Computed values

According to ωB97X-D3(BJ), the first-order saddle point on the gas-phase ligand-exchange pathway from RuF5 + GeH4 to RuHF4 + GeH3F (quartet path) has an unsigned imaginary frequency νi of 286 cm-1, a bond length d_Ru–Ge of the additional bond between the two reacting species of 2.96 Å, a MBO(Ru–Ge) for the additional bond between reactants 1 and 2 of 0.19, a Hirshfeld group charge Q of the atoms originating from the first reactant of -0.27 e and a Nα − Nβ on the first reactant fragment of 3.01. According to LAK on r2SCAN geometries, an In atom (bonded to 5 O; 3.71 Å from the defect) at interstitial H (charge -1; as a hydroxyl; nearest metals In at 2.8 Å, In at 2.9 Å, Ga at 2.9 Å, In at 3.0 Å and In at 3.1 Å) in amorphous In-Ga mixed oxide with a molar In-to-Ga ratio of 2:1 (remark: such values missed their lab check, which had only other elements; a learned potential made the glass; metals trap two of the electrons, and in HSE06 such forms are almost never as stable as charge +1; includes a lasting rearrangement of the glass) has a ¹¹⁵In quadrupolar coupling constant C_Q of 185 MHz. According to HSE06-D3(BJ)//r2SCAN+rVV10, the reaction CCl4(g) → CCl3* + Cl* (dissociative adsorption; CCl3 goes to the P atom and Cl to the In atom) at two bonded surface atoms (bare In and bare P) on bare A face of InP(111) reconstructed with 2×2 periodicity (1.80 nm² cell) (remark: r2SCAN+rVV10 missed its lab check on barriers) has a barrier height referenced to the adsorbed state of 0.83 eV, an apparent activation energy (TS relative to the separated reactants) of 0.26 eV, an activation energy of the reverse reaction of 1.49 eV and an energetic span of the reaction path (largest rise from any state to a later one) of 0.83 eV. At the PBEsol level, a single Zn_ad on clean Al2O3(0001) (α phase) (remark: the same calculation in r2SCAN+rVV10 missed its lab check on barriers) shows a lowest hopping diffusion barrier of 0.182 eV. According to PBEsol, (Nd, Al) co-substituted perovskite BaTiO3 (1 Nd on Ba sites and 1 Al on Ti sites per 8 formula units) (one quasi-random cell, stress-free, space group R3m, pseudocubic axes a ≤ b ≤ c) (remark: not checked against measurements; the cell is polar, so this may be a frozen ferroelectric's response; includes local shifts around the defects) has a point-charge polarization with formal ionic charges of 15.7 μC cm⁻². At the HSE06 level, a Si vacancy near the interface of Si2N2O on Si(001) (2.3 Å into the Si from interface 1, at a site bonded to 4 Si, Fermi level at the VBM of Si, against Si) (remark: one site in one model; includes a wider rearrangement of the stack; not checked against measurements) shows an E_form(q = 0) of 2.97 eV. According to B3LYP-D4/C-PCM, the first transition state in the aqueous cleavage of the Hf-N bond of Hf(NH2)3-NHHf(NH2)3 (a cluster model of a nitrogen-rich nitride of Hf) by F⁻ (3 further explicit waters, etchant at 1 mol/L, a path on which the metal first binds the new group; at this point: Hf-F forms) has an imag. freq. (abs. value) of 58 cm-1, a hafnium–fluorine separation along the forming bond of 3.401 Å and an angle between the incoming and leaving groups at the reaction center of 63 °. According to HSE06-D3(BJ)//r2SCAN+rVV10, the reaction Mn(Me2amd)* + Cl* + H(Me2amd)(g) → Mn(Me2amd)2* + HCl(g) (Me2amd = N,N'-dimethylacetamidinate) at a top Mn atom (originally bonded to 5 Cl) on (10-14) MnCl2 (1.58 nm² cell) (remark: not checked against measurements) has a ΔE_uptake of the ligand of 0.62 eV. At the r2SCAN+rVV10 level, an isolated slab with 6 metal-atom layers built from bulk P21/c ZrO2 in the (-111) orientation (bare, doped with 1 Ba for Zr and 1 O vacancy per 44 Å² cell, dopants in the outermost cation layer) (remark: not checked against measurements) shows an incorporation energy per Ba dopant from rocksalt BaO, with monoclinic ZrO2 as by-product of -1.103 eV per Ba and a Δ(E_vac,near − E_vac,far) on doping (faces near to and far from the dopants) of -1.75 eV. At the optB86b-vdW on r2SCAN geometries level, the point defect Ge_{i} in Mo2N (space group I4_1/amd) (remark: not checked against measurements; the host's order may not be its lowest; the perfect host can distort, which makes this less sure; a lower, disordered structure isn't counted) shows a heat of solution of Ge from bulk germanium of 3.79 eV. According to transition-state theory on rev-vdW-DF2//r2SCAN+rVV10, the reaction OH* + H2O2 → OOH* + H2O (surface group's replacement) on a-InGaZnO4 slab with a surface OH concentration of 6.9 per nm² (1.16 nm² cell) (remark: not checked against measurements; a higher saddle may lie on the way; one patch of a glass that a learned potential made; the products lie above the transition state) has a log_10 r for barrier crossing from the gas phase (r in s⁻¹ per unoccupied site, p = 1 Torr, T = 200 °C) of 4.9, a log_10 r for barrier crossing from the gas phase (r in s⁻¹ per unoccupied site, p = 1 Torr, T = 300 °C) of 3.9, a log_10 r for barrier crossing from the gas phase (r in s⁻¹ per unoccupied site, p = 1 Torr, T = 400 °C) of 3.2, a decadic logarithm of the unimolecular rate constant (s⁻¹) for reaction of the adsorbed complex at 100 °C of 4.5, a decadic logarithm of the unimolecular rate constant (s⁻¹) for reaction of the adsorbed complex at 200 °C of 6.0 and a decadic logarithm of the unimolecular rate constant (s⁻¹) for reaction of the adsorbed complex at 300 °C of 7.0. According to HSE06, the point defect Ni_{Hf} in HfSiO4 (space group I4_1/amd) (charge -1, spin 3/2, about Cs symmetry, nucleus: O with 1 Si at 1.62 Å and 1 Hf at 2.09 Å, 2.35 Å from the atom with the most spin) has a ¹⁷O HFC principal value Aii (lowest in magnitude) of -5.92 MHz, a ¹⁷O principal hyperfine coupling constant (middle by magnitude) of -6.21 MHz, a ¹⁷O principal hyperfine coupling constant (largest in magnitude) of -25.1 MHz and a core spin-polarisation contribution to A_iso(¹⁷O) of 4.82 MHz. According to r2SCAN, phosphorus in place of an tungsten atom in amorphous WSi2 (mean over sites) (remark: not checked against measurements; a learned potential made the glass; some hops differ from the host atom's; only 2 sites gave a value; sites were chosen for an easy hop of the host's atom) has a binding energy to a neighboring W vacancy (positive = attractive) of 0.69 eV and a vacancy-hop activation energy relative to W self-diffusion (migration barrier difference minus binding energy) of -1.45 eV. At the PBEsol ΔSCF on r2SCAN geometries level, Br on O's site in monoclinic HfO2 (space group P21/c) (charge -1, on the O site with 3 Hf at 2.04 to 2.14 Å, atom: O with 3 Hf at 2.01 to 2.20 Å and 1 Br at 2.60 Å, 2.6 Å from the defect) (remark: such values missed their lab check) shows a ΔEB(O 1s) relative to the same site in the perfect lattice of -0.50 eV and an O 1s XPS chemical shift vs. the mean of all oxygen sites in the defect-free crystal of -0.74 eV. At the rev-vdW-DF2 level, HCOOH on Ir(211) with 12.8 preadsorbed F atoms per nm² (1.09 nm² cell) shows a sum of net atomic Bader charges over the adsorbate of 0.22 e, a ΔΦ_ads of -0.76 eV and a maximum harmonic vibrational wavenumber of the adsorbate of 3048 cm-1. At the HSE06 level, wurtzite Al0.67Sc0.33N co-doped with Ca (4.17% of cation sites) and Hf (4.17% of cation sites) (stress-free, one quasi-random Al28Sc16Hf2Ca2N48 cell) (remark: this method missed its lab check) shows a calculated electronic band gap (counting any defect levels) of 4.2 eV. At the PBEsol on r2SCAN+rVV10 geometries level, an orthorhombic (Pca2_1) ZrO2(001) ferroelectric capacitor with Ti-terminated TiN(111) electrodes at zero bias (8 cation planes thick, rock-salt TiN strained to fit the film, abrupt single-domain model, polarization counted from cubic fluorite, with 1/2 O removed and 1/2 N added for each outermost cation at its top interface) (remark: not checked against measurements; a band edge is near the Fermi level in r2SCAN+rVV10, so carriers may spill into the film; electrons in the film probably pin an interface's barrier) shows a ferroelectric modulation of the two-interface mean electron barrier (P↑ minus P↓) of -0.07 eV. At the DD-r2SCAN level, the (Ga_{As}–H_{i}) defect complex in zincblende GaAs (space group F-43m) (in its lowest form at each charge) shows a charge-state transition level (-/0) referenced to the VBM of 0.45 eV, a rate of change with pressure of ET − EV for the (0/-1) level of -3 meV/GPa and a d(EC − ET)/dp, 0/-1 level of 116 meV/GPa. According to PBE0-D3(BJ)/SMD//B3LYP-D4, the aqueous cleavage of the Si-O bond of Si(CH2Cl)(CH3)2-OSiH3 (a cluster model of a silylated oxide or low-k film) by HF (3 further explicit waters, etchant at 1 mol/L, associative path) (remark: this method missed its lab check) has a Gibbs energy of activation at 25 °C taken as the largest increase from the reactants or any preceding minimum of 105.4 kJ/mol and a decadic logarithm of the Eyring–Polanyi rate per bond in s⁻¹ at 25 °C with etchant at 1 mol dm⁻³ of -5.7. According to DD-RSH-CAM, the point defect Ni_{Zn} in ordered ZnSe0.25S0.75 (space group P-43m) (an ordered alloy) (remark: a charge may not be stable; this method missed its lab check) has a highest stable charge q of 0.00 e and a lowest stable charge state of -1 e. At the RPBE on r2SCAN geometries level, Sb on Ta's site in amorphous TaB2 (mean over sites) (remark: not checked against measurements; a learned potential made the glass; sites were chosen for an easy hop of the host's atom) shows a binding energy to a neighboring Ta vacancy (positive = attractive) of 0.54 eV. At the HSE06+D3(BJ) level, a regular bond between Al and Sn near the interface of amorphous Al2O3 on (001) SnO (0.7 Å into the SnO from interface 1, total charge 0, reaction: Al-Sn + NH3 → Al-NH2 + H-Sn) (remark: one path at one site in one model; may include a change elsewhere in the stack; not checked against measurements) shows an initial-state energy relative to the isolated neutral site and gas-phase NH3 of -0.57 eV, an apparent reaction barrier measured from the isolated neutral site and gaseous NH3 of 2.16 eV and an energy of the final state with respect to the neutral site plus free NH3 of 0.55 eV. According to DD-r2SCAN, the (Va_{O}–H_{i}) defect complex in quartz (SiO2) (space group P3_221) (net spin 1 μB at charge 0 and 0 μB at charge -1, in a metastable form at charge 0) (remark: one charge is never the lowest (negative U); other motions may carry the capture; the carrier moves to other atoms on the way, and a lower barrier may exist; one vibration describes it poorly; such barriers missed their lab check, and real ones can be far lower) has a Marcus hole-capture barrier, q = -1 of 1.91 eV. According to r2SCAN, a Ga atom (bonded to 4 O; 3.52 Å from the defect) at an O vacancy holding one H (charge +1; as H on metal; the missing O was bonded to 1 Ga and 2 Zn; nearest metals Ga at 1.9 Å, Zn at 1.9 Å, Zn at 2.5 Å, Ga at 3.3 Å and Zn at 3.4 Å) in amorphous mixed oxide of indium, gallium and zinc in the atomic proportions 1:1:2 (remark: not checked against measurements; a learned potential made the glass; without the cell's charged background, about 0.2 eV higher per unit of positive charge; with the core hole its sign may differ) has a ΔEB(Ga 1s, initial state) with respect to the pristine-film Ga average of -0.04 eV and an initial-state contribution to the Ga 1s binding energy shift, referenced to the same atom with no defect present of 0.17 eV.